Simulation summary

- trigonal Ge2SbInSe5 (P3m1, #156): DFT-LDA computed bandgap energy 0.41 eV
- Li2CaSiO4 (I-42m), at 7.5 GPa: HSE06@PBE computed minimum direct band gap 8.241 eV
- hexagonal Pd2Pt2GeSi (P-6m2, #187): PET-OMat-S (machine-learned potential) elastic tensor component C11 146.0 GPa, elastic tensor component C12 277.1 GPa, elastic tensor component C13 146.0 GPa, elastic tensor component C33 191.0 GPa, elastic tensor component C44 30.63 GPa
- orthorhombic TiVSi4 (F222, #22), (100)-plane biaxial strain: -1.2%: PET-OMat-S (machine-learned potential) E(ε) − E(0) 5.013 meV per atom, average of the two in-plane principal stresses (tension taken as positive) -5.035 GPa
- monoclinic In3Ga5N8 (Pm, #6), (001)-plane biaxial strain: +1.5%: HSE06@PBE computed minimum direct band gap 1.785 eV
- monoclinic CaCrCl5 (C2/c, #15): DFT (PBE) (remark: doubtful: it includes the strain energy of another functional's geometry) heat of formation -1.58 eV per atom
- monoclinic SnSi4Ge5 (Cm, #8): PET-OMat-S (machine-learned potential) B_0 64 GPa
- monoclinic W4SSe6Te (Cm, #8), (100)-plane biaxial strain: -1.5%: r2SCAN+D3(BJ) (remark: doubtful) CBM effective mass 0.47 m_e
- orthorhombic Ga2AlAs2Sb (Imm2, #44), -2.25% strain applied along the [100] axis: mBJ computed minimum direct band gap 1.122 eV
- Ti2AlO4 (Fd-3m): rSCAN mean density of states in a window of roughly ±0.4 eV centred on E_F 0.489 states/eV per atom
- D019 Ti3Al, shear strain of +3.6% between the [0001] and [1-100] directions: MEAM (force field) lowest q = 0 optical phonon frequency ν_opt (minus sign if imaginary) 130.5 cm^-1
- 2H-SiGe: DFT (PBE) B_0 74 GPa